{"formula": "LaYSn2Sb2O12", "sg": "No. 157", "xc": "TM", "electron band mass [m₀]": 0.48}
{"formula": "Hg3ZnTe4", "sg": "No. 25", "xc": "Stillinger-Weber (force field)", "average volume per atom [Å^3/atom]": 32.3}
{"formula": "Sn3SeTe2", "sg": "No. 164", "case": "uniaxial strain ∥ [0001]: +1%", "xc": "DFT (PBEsol)", "lowest zone-center optical phonon frequency (negative if imaginary) [cm⁻¹]": 25.55}
{"formula": "LiLuNiGe", "sg": "No. 216", "xc": "DFT (r2SCAN)", "average volume per atom [Å^3/atom]": 14.6}
{"formula": "C4H5N3Se", "sg": "No. 2", "case": "at p = 3 GPa", "xc": "rVV10", "remark": "without LO-TO splitting", "highest optical phonon frequency at Γ [cm⁻¹]": 3153}
{"formula": "In3GaAs2Sb2", "sg": "No. 25", "case": "(001) in-plane biaxial strain of +3%, no out-of-plane cell relaxation", "xc": "DFT (PBEsol)", "strain energy [meV atom⁻¹]": 17.27, "average in-plane normal stress (+ tensile, − compressive) [GPa]": 2.921}
{"formula": "BaSrSbBr", "sg": "No. 160", "xc": "SevenNet-0 (machine-learned potential)", "E_f [eV atom⁻¹]": -1.54}
{"formula": "BaSrGe2Se4", "sg": "P2/m", "xc": "GLLB-SC", "calculated band gap [eV]": 2.05}
{"formula": "C5H11NO2", "sg": "No. 14", "case": "at p = 2 GPa", "xc": "r²SCAN+D3(BJ)-ATM", "remark": "doubtful", "hole effective mass m_h* harmonically averaged over directions [m₀]": 3.707}
{"formula": "K2PdF3Br", "sg": "No. 38", "xc": "B1WC", "calculated lowest direct band-gap energy E_dir [eV]": 2.497}
{"formula": "MnPtCoAl", "sg": "No. 216", "xc": "DFT (r2SCAN)", "bulk modulus B_0 [GPa]": 186}
{"formula": "NbV5", "sg": "No. 65", "case": "-1.5% biaxial strain parallel to (001)", "xc": "EV93", "electronic density of states near the Fermi level (within about 0.2 eV) [states/eV per atom]": 1.691}
{"formula": "V6NO", "sg": "No. 148", "xc": "RPA@r²SCAN", "E_f [eV atom⁻¹]": -0.84}
{"formula": "KYHfTiO6", "sg": "F-43m", "xc": "vdW-DF", "hole effective mass m_h* harmonically averaged over directions [m₀]": 1.229}
{"formula": "NiNa2Mn2O6", "sg": "No. 146", "case": "in the unit cell of NiAg2Mn2O6", "xc": "TM", "magnetic moment per atom [μB/atom]": 0.18}
{"formula": "C2H8N4O3", "sg": "No. 14", "case": "at p = 2 GPa", "xc": "r²SCAN+D3(BJ)", "hole effective mass m_h* harmonically averaged over directions [m₀]": 3.152}